First-principles data

Q: What does RPBE//r2SCAN+rVV10 give for the reaction Zr* + F* + iPrOH(g) → Zr(OiPr)* + HF(g) at the added Zr atom (originally bonded to 6 F) on β-ZrF4(100) + 1 ZrF4 unit (1.54 nm² cell) (remark: not checked against measurements)?
A: The reaction energy of the ligand's uptake is 0.85 eV.

Task: estimate the rev-vdW-DF2//r2SCAN+rVV10 result for the reaction Al(N2H4)* + N2H4(g) → Al(N2H4)2* at a top Al atom (originally bonded to 5 F) on α-AlF3(01-12) at its fivefold site (1.92 nm² cell) (remark: not checked against measurements; a state may be metastable).
Answer: reaction energy of the ligand's uptake -0.65 eV

Q: What does ωB97M-V//r2SCAN+rVV10 give for the reaction Zr(acac)3* + F* + Sn(acac)2(g) → Zr(acac)4* + SnF(acac)(g) at a top Zr atom (originally bonded to 6 F; already out on the surface, 6.4 Å from its lattice site) on fluorinated (-111) facet of m-ZrO2 carrying 18.0 F per square nanometre (in a rebuilt form of the surface, 1.33 nm² cell) (remark: not checked against measurements; a state may be metastable; crowded by its periodic images; the surface has many rebuilt forms, and lower ones may exist; the surface is metastable, as it has a lower form)?
A: The reaction energy of the ligand's uptake is 0.34 eV.

Task: estimate the rev-vdW-DF2//r2SCAN+rVV10 result for the reaction La* + PF3(g) → La(PF3)* at a top La atom (originally bonded to 8 Cl) on LaCl3(10-10) surface (1.96 nm² cell) (remark: not checked against measurements).
Answer: reaction energy of the ligand's uptake -0.40 eV

Q: What does RPBE//r2SCAN+rVV10 give for the reaction Ga(NMe2)* + F* + HNMe2(g) → Ga(NMe2)2* + HF(g) at a top Ga atom (originally bonded to 6 F) on six-coordinated surface site of GaF3(01-12) (2.01 nm² cell) (remark: not checked against measurements; a state may be metastable)?
A: The reaction energy of the ligand's uptake is 1.14 eV.

Task: estimate the rev-vdW-DF2//r2SCAN+rVV10 result for the reaction ZrBr* + F* + SiBr4(g) → ZrBr2* + SiFBr3(g) at the added Zr atom (originally bonded to 6 F) on β-ZrF4(100) + 1 ZrF4 unit (1.54 nm² cell) (remark: not checked against measurements).
Answer: reaction energy of the ligand's uptake -0.10 eV

Task: estimate the rev-vdW-DF2//r2SCAN+rVV10 result for the reaction Mg* + F* + NH3(g) → Mg(NH2)* + HF(g) at a top Mg atom (originally bonded to 5 F) on MgF2(110) surface (1.58 nm² cell) (remark: not checked against measurements; a state may be metastable).
Answer: reaction energy of the ligand's uptake 1.74 eV